Calculated properties

1. MgGa2GeN4 (I-42m), -0.5% uniaxial strain along [001]: HSE06 computed band gap 3.44 eV
2. Al4As2InP3 (Imm2): LDA minimum optical phonon frequency ω_min at the Γ point (imaginary modes negative) 66.87 cm^-1
3. Cl4Ga2HgPb (C2/m): r2SCAN formation energy from the elements -0.86 eV atom⁻¹
4. Ag2In (Cmcm): PBEsol atomic volume 18.3 Å^3/atom
5. TaVTi4Ga2 (I4/mmm), +2% biaxial strain in the (001) plane: PBEsol (remark: without LO-TO splitting) highest Γ-point phonon frequency 277 cm^-1
6. AlAsGa2N2 (P3m1): PBEsol D(E) averaged from about 0.4 eV below to about 0.4 eV above EF 0.137 states/eV per atom
7. Y2HfZrN2O4 (C2): rev-vdW-DF2 computed band gap 2.43 eV
8. Au3Co2NiO6 (C2/m): HSE06 (remark: not the ground state) computed band gap 0.00 eV
9. C2Hf2Zr (Immm): PBEsol intrinsic resistivity at 300 K 21.6 micro-ohm cm
10. CuY (P6_3/mmc), on the lattice of YPt: r2SCAN (remark: doubtful) minimum optical phonon frequency ω_min at the Γ point (imaginary modes negative) 86.11 cm^-1
11. Zr2VFe3 (R-3m): MS-PBEl (remark: doubtful) formation energy from the elements -0.23 eV atom⁻¹
12. GaMn2W (P4/mmm): r2SCAN total magnetic moment per atom 1.33 μB per atom
13. otavite (cadmium carbonate) (R-3c), at 4.5 GPa: M08-HX computed band gap 8.33 eV
14. MgSSeTe2Zn3 (Pmm2): r2SCAN mean electronic dielectric constant ε∞ 6.271, long-wavelength index of refraction (isotropic average) 2.504
15. AsGa2In2Sb3 (P4mm): r2SCAN atomic volume 25.5 Å^3/atom
16. LaLu2NO2 (P-3m1): PBEsol ab-plane ρ × λ 21.18 10⁻¹⁶ Ω m², c-axis resistivity–mean free path product 32.81 10⁻¹⁶ Ω m², VRH Poisson's ratio 0.207, aggregate compressional wave velocity VP 5.431 km s⁻¹, polycrystalline transverse sound velocity 3.302 km s⁻¹, ΘD (elastic) 451.6 K
17. VSiO2 (R-3m): HSE06 (remark: doubtful: the run may have ended in a false, metastable or unconverged electronic or spin state) minimum optical phonon frequency ω_min at the Γ point (imaginary modes negative) -453.1 cm^-1
18. ZrTaNb2 (Fm-3m): LDA D(E) averaged from about 0.2 eV below to about 0.2 eV above EF 1.688 states/eV per atom, avg. Fermi velocity vF 4.503 10⁵ m/s
19. SnGeSi2O8 (P2/m): PBEsol formation energy from the elements -2.21 eV atom⁻¹
20. Ba2SnPbO6 (C2/m), -2% uniaxial strain along [100]: MACE-MPA-0 (machine-learned potential) (remark: without LO-TO splitting) highest Γ-point phonon frequency 649 cm^-1
21. Ca6AgAuSn4 (I4/mmm): r2SCAN formation energy from the elements -0.65 eV atom⁻¹
22. Ba5Sb2OTe (P4/mmm): HSE06 (remark: without LO-TO splitting) highest Γ-point phonon frequency 221 cm^-1
23. Be2Cd4SeTe5 (P3m1): PET-OMat-S (machine-learned potential) minimum optical phonon frequency ω_min at the Γ point (imaginary modes negative) 15.79 cm^-1, directionally averaged lattice thermal conductivity κL at 300 K 2.518 W/(m K), phonon thermal conductivity perpendicular to the c-axis at 300 K 2.686 W/(m K), lattice contribution to the c-axis thermal conductivity at 300 K 2.180 W/(m K), average κL at 300 K (isotopically pure) 2.558 W/(m K)
24. ordered Al0.75Ga0.25O (P1), +2.4% uniaxial strain along [001]: evGW@r2SCAN computed smallest valence-to-conduction band gap at the same k-point 5.139 eV
25. As2B5Ga2Sb5 (R3m): vdW-DF3-opt2 D(E) averaged from about 0.4 eV below to about 0.4 eV above EF 0.152 states/eV per atom
26. BiLiS2 (R-3m), +1.5% biaxial strain in the (0001) plane, other dimensions held: evGW@r2SCAN computed band gap 2.21 eV
27. AgCa2IO6 (R3), +4.5% uniaxial strain along [1-100]: r2SCAN long-wavelength index of refraction (isotropic average) 1.948
28. Y4PSb3 (Cmmm): PBEsol atomic volume 26.9 Å^3/atom
29. AuMg5 (P4/mmm): SCAN computed band gap 0.00 eV
30. wurtzite gallium(III) phosphide, +0.75% biaxial strain in the (10-10) plane: GFN1-xTB (tight binding) energy difference ΔE with respect to the unstrained lattice 1.110 meV/atom, mean in-plane stress (negative in compression) 1.048 GPa
31. BrH4ILi2O2 (Pmm2), +1% uniaxial strain along [001], other dimensions held: PBEsol energy difference ΔE with respect to the unstrained lattice 0.068 meV/atom, uniaxial stress (+ tensile, − compressive) 0.482 GPa
32. AsGa3P2 (P3m1): PBEsol atomic volume 20.9 Å^3/atom